DFT results

At the MACE-MPA-0+D3(BJ) (machine-learned potential) level, a sheet of WS2 (two layers, parallel, S over W) shows an interlayer binding energy of the bilayer of 0.607 J/m^2.
According to PET-MAD-S 1.6+D3(BJ) (machine-learned potential), a 2D sheet of ordered In0.5Ga0.5Te (untwisted bilayer, Te facing a hollow of the other layer) has an interlayer binding energy of the bilayer of 0.270 J/m^2.
At the PBE+D3(BJ) level, a sheet of Bi2Se2Te (two layers, turned 180°, Se over Te) shows an interlayer binding energy of the bilayer of 0.383 J/m^2.
According to DFT-LDA, a 2D sheet of cadmium(II) fluoride (2L, θ = 0°, F aligned over a deeper F atom) has an interlayer binding energy of the bilayer of 0.300 J/m^2.
At the DFT-LDA level, a 2D sheet of GeSc2Se2Te2 (bilayer, one layer rotated by 180°, Se directly above Se) shows an interlayer binding energy of the bilayer of 0.170 J/m^2.
At the PBE+D3(BJ) level, a 2D sheet of indium(II) telluride (bilayer, one layer rotated by 180°, Te directly above In) shows an interlayer binding energy of the bilayer of 0.299 J/m^2.
At the PBE+D3(BJ) level, a 2D sheet of BiScSe2Te (bilayer, one layer rotated by 180°, Te directly above Sc) shows an interlayer binding energy of the bilayer of 0.363 J/m^2.
At the DFT-LDA level, a sheet of HfSe2 (two layers, parallel, Se over Se) shows an interlayer binding energy of the bilayer of 0.107 J/m^2.
At the PBE+D3(BJ) level, a sheet of Ga2SeS (two layers, parallel, S over a hollow) shows an interlayer binding energy of the bilayer of 0.284 J/m^2.
According to PBE+D3(BJ), a 2D sheet of platinum ditelluride (bilayer, one layer rotated by 180°, Te directly above Pt) has an interlayer binding energy of the bilayer of 0.633 J/m^2.
According to r2SCAN+D3(BJ), a 2D sheet of WSTe (parallel-stacked bilayer, S on top of W) has an interlayer binding energy of the bilayer of 0.455 J/m^2.
At the PET-MAD-S 1.6+D3(BJ) (machine-learned potential) level, a 2D sheet of tin(IV) selenide (bilayer, one layer rotated by 180°, Se directly above Se) shows an interlayer binding energy of the bilayer of 0.170 J/m^2.